Simulation summary

Task: estimate the r2SCAN+D4 result for HfNbHS₄ [P3m1, trigonal].
Answer: formation enthalpy -1.30 eV/atom

Task: estimate the DFT-r2SCAN result for LaNbO4 [P21/c].
Answer: formation enthalpy -3.40 eV/atom